DFT results

GaP (space group No. 216), substitutional Cd solute on the Ga site at a coherent (111) twin boundary, rotational twin, charge state -1; PBEsol on rescaled r²SCAN geometries (VASP) (remark: not checked against measurements; uncertain by about 0.005 eV from the potential step across the fault); dopant segregation energy at the site closest to the fault plane, taken from the side of the polar fault with the lower dopant energy, negative values meaning segregation is favored -0.020 eV
(110)-twinned MnP-type NiSi with Ni replaced by Co at the twin boundary, with 1.47 solute atoms per square nanometre; DFT-PBEsol (remark: not checked against measurements; the solute's site lies off the boundary plane); segregation energy at the most favorable site relative to the corresponding bulk NiSi site, negative if segregating -0.03 eV
bare AlN(10-10) surface, surface Al atom (bonded to 3 N; 0.2 Å below the surface's top heavy atom; one of 6 alike); PBEsol ΔSCF on r²SCAN+rVV10 geometries (remark: its lab check passed, but had no case like this); Al 2p3/2 chemical shift referenced to the substrate's own Al 2p3/2 line 0.76 eV
bare Ru(0001), C atom (bonded to H and 2 C; one of 2 alike) of intact adsorbed PhSH, coverage 0.99 per nm²; r²SCAN ΔSCF on r²SCAN+rVV10 geometries (remark: its lab check passed, but had no case like this; at best metastable, as a reacted form is lower); carbon 1s electron binding energy below the Fermi level after calibration against a single experimental peak 284.54 eV
(2×1)-reconstructed Si(100) surface with each dimer atom capped by a single H, band of the antisymmetric Si-O stretch of O bonded to C and Si (mixed with the skeletal bend at Si bonded to C, two O and Si; one mode per cell) at the reacting site after the step Si-H* + Si(nPr)(OMe)3 → Si-Si(nPr)(OMe)2* + MeOH, 1.2 nm² per periodic cell; rev-vdW-DF2 (remark: not checked against measurements; the product may have lower forms); IR intensity per cell with the field normal to the surface 1.4 km/mol
gaseous BFCl2, name: dichlorofluoroborane; ωB97M-V//ωB97X-D3(BJ); positive-ion energy change on relaxing from the neutral's geometry -0.39 eV
rutile TiO2 with 4 Al for Ti and 2 O vacancies in 16 formula units, lowest arrangement found, stress-free, space group C2/m, the ideal rutile cell's axes a ≤ b; r²SCAN+rVV10 (remark: not checked against measurements); a 4.544 Å; unit cell parameter b 4.561 Å; c-axis length 2.931 Å; V per formula unit 30.33 Å3; maximum absolute deviation of the lattice angles α, β, γ from 90° 2.8 degrees
CH3NH2 adsorbed on Al/Co-terminated CoAl(110); optB88-vdW//rev-vdW-DF2 (remark: the same calculation in rev-vdW-DF2 missed its lab check on binding energies); Gibbs adsorption energy within the harmonic approximation at 200 °C and 10 Pa 0.18 eV; Gibbs adsorption energy within the harmonic approximation at 300 °C and 10 Pa 0.43 eV; Gibbs adsorption energy within the harmonic approximation at 400 °C and 10 Pa 0.68 eV
aqueous Si-O scission with the HF/H3O⁺ pair as the etchant (SiF3-OSi(OH)3 cluster for SiO2), 1 M pre-complexed etchant, +3 explicit H2O, associative route; ωB97M-V/SMD//B3LYP-D4 (remark: this method missed its lab check); maximum Gibbs energy rise from the reactants or any minimum to a later transition state at 25 °C 38.9 kJ mol⁻¹; lg(k/s⁻¹) per bond from Eyring theory at 25 °C and c(preassociated etchant) = 1 mol/L 6.0
hydrogenated amorphous silicon carbonitride (SiCN:H) with 21% H (modelled as Si46N32C26H28), reaction Si-H + NH3 → Si-NH2 + H2 of one molecule with one Si-H bond, at one 1.49 Å bond picked for a low transition state, with the attacked Si bonded to 1 H and 3 C, and the leaving H to 1 Si; PBE0-D3(BJ) on r²SCAN+rVV10 geometries (remark: the glass is a bond-switching model; this glass's gap and easiest reactions may be those of defects); theoretical E_LUMO − E_HOMO at Γ for the starting cell without the molecule 4.65 eV; theoretical Γ-point electronic gap of the cell in the initial state (molecule in place, not yet reacted) 4.65 eV; theoretical Γ-point electronic gap of the cell in the reaction's final state 4.65 eV
amorphous In-Zn-O with In:Zn = 1:1, O atom (bonded to 3 In and 1 Zn; 3.52 Å from the defect) at interstitial H (charge +1; as a hydroxyl; nearest metals Zn at 2.4 Å, In at 2.5 Å, Zn at 2.6 Å, In at 2.7 Å and Zn at 2.7 Å); DFT-r2SCAN (remark: such values missed their lab check; a learned potential made the glass; includes a lasting rearrangement of the glass); electric quadrupole coupling constant C_Q of the O-17 nucleus -1.66 MHz; quadrupolar asymmetry parameter ηQ 0.83
perovskite SrTiO3 supercell of 8 formula units with 2 Ti replaced by Y and 1 O removed, most favorable arrangement found, cell and ions relaxed, space group P1, referred to pseudo-cubic axes a ≤ b ≤ c; r²SCAN+rVV10 (remark: not checked against measurements; omits the quantum motion that keeps real SrTiO3 non-polar; includes local shifts around the defects); average polar displacement of Ti along a 0.018 Å; site-averaged Ti polar displacement δb 0.080 Å; average polar displacement of Ti along c 0.077 Å
Ca/W co-substituted Pca2₁ ZrO2 (Ca on 6.25% of cation sites, W on 6.25% of cation sites), fully relaxed, single Zr28Ca2W2O64 SQS; DFT (LDA) (remark: not checked against measurements); average ion-clamped dielectric constant ε∞ 5.57
Ge (space group No. 227), 30° Shockley partial dislocation with an O interstitial, Burgers vector 1/6⟨112⟩, line along ⟨110⟩, glide plane (111), core structure: glide set, with its core atoms paired along the line, one defect per 16.1 Å of line; HSE06 on r²SCAN geometries (remark: not checked against measurements; an electronic state is unsure); equilibrium charge state q at the dislocation core for EF = E_VBM + Eg/2 0.00 e; equilibrium charge state q in the bulk for EF = E_VBM + Eg/2 0.00 e
amorphous multicomponent oxide with In, Ga and Zn cations in a mole ratio of 3:1:1, O atom (neighbours In at 2.01 Å (which has 5 O), In at 2.08 Å (6 O), In at 2.16 Å (5 O); 2.69 Å from the defect) at an O vacancy (charge +2; the missing O was bonded to 2 In and 2 Zn; nearest metals Zn at 2.2 Å, In at 2.4 Å, In at 2.5 Å, Zn at 2.7 Å and Ga at 3.4 Å), 1 eV broadening, energies calibrated against the measured ZnO peak; LAK with a full core hole on r²SCAN geometries (remark: such values missed their lab check; a learned potential made the glass); O K-edge XANES onset energy at σ = 0.25 Mb 531.18 eV; O K-edge XAS centroid (528–548 eV) 538.36 eV; energy of the 1st of 4 peaks in the oxygen K-edge X-ray absorption spectrum 532.8 eV; E_peak (O K-edge XAS, 2nd of 4 peaks) 537.3 eV; energy of the 3rd of 4 absorption maxima at the oxygen K edge 540.5 eV; O K-edge NEXAFS peak position (4th of 4) 545.9 eV
H_i in a-In-Zn-O (In:Zn = 1:2), avg. over sites; HSE06 + transition-state theory with r²SCAN prefactors (remark: a learned potential made the glass; not checked against measurements; in r2SCAN it would probably ionise first at some sites; a larger cell would probably lower r2SCAN's barrier at some sites); log10 of the jump rate in Hz at 100 °C, lowest-barrier H hop between metal neighbours, charge state -1 3.8; log10 of the jump rate in Hz at 250 °C, lowest-barrier H hop between metal neighbours, charge state -1 6.5; log10 of the jump rate in Hz at 400 °C, lowest-barrier H hop between metal neighbours, charge state -1 7.9
Ba2Cd3Bi4 (space group No. 64), structure optimized with r2SCAN, axes chosen so that b > c > a; DFT-PBEsol (remark: without dispersion, so weakly bound layers or chains may lie too far apart); specific Sharvin conductance, (111) plane 0.251 ×10¹⁵ S/m²
HfZrO4 (space group No. 7), C–H defect pair (C(O)–H(i)), polar orthorhombic phase, Hf and Zr in alternate (001) planes, charge +1, on the O site with 2 Zr at 2.04 to 2.16 Å and 1 Hf at 2.13 Å, atom: C with 1 H at 1.09 Å, 1 O at 1.55 Å, 1 Zr at 2.12 Å and 1 Hf at 2.21 Å, part of the defect; HSE06 ΔSCF on r²SCAN geometries (remark: such values missed their lab check); C 1s core-level shift with respect to C_O in the -2 charge state 3.73 eV
SiGe:P (F-43m, N_P = 3.7×10²⁰ cm⁻³, 1.56% of Si sites), ordered alloy, periodic dopants in charge state q = 0, undoped lattice parameters from r2SCAN, w/o SOC; TASK on r²SCAN geometries (remark: not checked against measurements); impurity scattering potential for electrons (rms matrix element times cell volume) at q = 0.57 Å⁻¹ and 0.04 eV from the conduction band edge 20 eV Å³
clean Mo(110), reaction MoOF4 → MoOF3* + F* at a full inhibitor layer of aniline (bound by aniline → C6H6N* + ½ H2; 2.6 per nm²), in-plane cell area 1.54 nm²; rev-vdW-DF2//r²SCAN+rVV10 (remark: not checked against measurements; the inhibitors move aside, over an unknown barrier); reaction energy from the separated reactants to the adsorbed products -1.08 eV
zircon-type ZrSiO4, Zr vacancy, charge -3, spin 1/2, about Cs symmetry, nucleus: Zr with 8 O at 2.13 to 2.28 Å, 4.59 Å from the atom with the most spin; r²SCAN on HSE06 geometries (remark: this charge is never the stable one; the state is in doubt; the isotropic part is numerically unsure by about 3 MHz; the isotropic part lacks core polarization; in a test radical the isotropic part was over 25% off the all-electron value); isotropic hyperfine parameter a for zirconium-91 0.82 MHz
a-InGaZnO4 at a low density of 4.75 g/cm³, O atom (bonded to 2 Ga and 1 Zn; 3.93 Å from the defect) at an O vacancy holding one H (charge -1; as H on metal; the missing O was bonded to 3 In; nearest metals In at 1.6 Å, In at 1.9 Å, In at 2.1 Å, Zn at 3.0 Å and Zn at 3.3 Å); LAK on r²SCAN geometries (remark: such values missed their lab check; a learned potential made the glass; it may ionize in a larger cell; metals trap two of the electrons, and in HSE06 such forms are almost never as stable as charge +1); electric quadrupole coupling constant C_Q of the O-17 nucleus 4.99 MHz
pyridine adsorbed on 4H-SiC(0001), with one OH on each top Si atom, molecular adsorption, coverage 1.02 nm⁻²; r²SCAN+rVV10 (remark: an idealized termination); minimum H-bond length, surface O-H···N (H···acceptor distance) 1.75 Å
the gas-phase reaction CH2CHCCH → CHCHCCH + H; ωB97M-V//PBE0-D3(BJ) (remark: not checked against measurements); 298 K enthalpy of reaction 473.7 kJ mol⁻¹